indium zinc oxide (amorphous, 2 In per 1 Zn), In atom (with a share of the trapped electrons; neighbours O at 2.14, 2.16, 2.21 and 2.26 Å; nearest metal In at 3.22 Å; 2.03 Å from the defect) at an O vacancy with one H 4.4 Å away (charge -1; as H on metal; the missing O was bonded to 2 In and 2 Zn; the metals nearest to the vacant site are In at 1.8 Å, In at 2.0 Å, Zn at 2.2 Å, Zn at 3.2 Å and In at 3.5 Å)
functional: HSE06 on r2SCAN geometries
remark: such values missed their lab check, which had only other elements; a learned potential made the glass; the structure isn't a minimum in HSE06; it may ionize in a larger cell; metals trap two of the electrons, and in HSE06 such forms are almost never as stable as charge +1
quadrupole coupling C_Q of ¹¹⁵In: 216 MHz
field-gradient asymmetry η: 0.79